First-principles data

OFR2 predicts that the Mg-Li-Hg compound Mg3LiHg2 (P4/mmm, no. 123) has an electronic density of states near the Fermi level (within about 0.2 eV) of 0.257 states/eV per atom. r²SCAN predicts that RbTaBr6 (R-3m) (remark: doubtful: two programs disagree under PBEsol) has a hole effective mass (harmonic mean over directions) of 1.395 m_e. HSE gives Al4GaIn3SbAs7 (Pm, no. 6) (ε_biax = +2.4% in the (100) plane) a calculated direct gap E_g,dir of 0.733 eV, an elastic strain energy of 10.16 meV/atom and an average in-plane stress (σ_xx + σ_yy)/2 (tensile > 0) of 2.601 GPa. r²SCAN gives the Pt-In compound Pt3In (I4/mmm, no. 139) a Debye temperature from elastic wave velocities of 226.5 K. Experiment gives Pt3In (Cu3Au type, Pm-3m) a Debye temperature of 272 K (calorimetric, extrapolated to 0 K). PBEsol+DMFT gives the indium titanium copper oxide In3TiCu2O6 (C2/m, no. 12) a highest long-lived on-site d-electron moment in the paramagnetic (PM) phase of 0.721 Bohr magnetons, an instantaneous d-shell moment (maximum over sites) of 1.515 Bohr magnetons and a m*/m_band of 1.966. rev-vdW-DF2 predicts that Sb4S3Se2Te (P3m1) has a ΔH_f of -0.28 eV per atom. HSE gives Pb4GeSi7 (P3m1) a calculated band-gap energy of 0.00 eV. SG4 predicts that SnCaTeO6 (P312, no. 149) (+3% strain along [1-100], no Poisson relaxation) has a calculated direct gap E_g,dir of 2.742 eV. BLYP gives Si2CGe (C2/m) an average v_F of 6.646 10⁵ m/s. HSE predicts that the molybdenum iridium cobalt silicide Mo4IrCoSi2 (P-4m2, no. 115) (remark: doubtful: it includes the strain energy of another functional's geometry) has a ΔH_f of -0.14 eV per atom. GGA-PBEsol predicts that the barium strontium hafnium sulfide BaSrHfS4 (Cmcm, no. 63) has a calculated band-gap energy of 0.55 eV. GGA-PBEsol predicts that the Nd-Cu-Sn compound NdCuSn3 (I4mm, no. 107) (remark: not the ground state) has a V/N of 24.1 Å³ per atom.